Calculated properties

Compound, Case, Theory, Remark, Solution energy (taking up bixbyite Sc2O3 and giving off rutile GeO2) [eV per Sc], ΔE_vac(doped) − ΔE_vac(undoped) with ΔE_vac taken as dopant-side face minus far face [eV]
a free-standing (110) film of 6 cation layers cut from rutile (P42/mnm) GeO2, "2×1 cell, bare, doped with 2 Sc for Ge and 1 O vacancy per 36 Å² cell, dopants in the outermost cation layer", PBEsol on r2SCAN+rVV10 geometries, not checked against measurements, 0.206, -0.88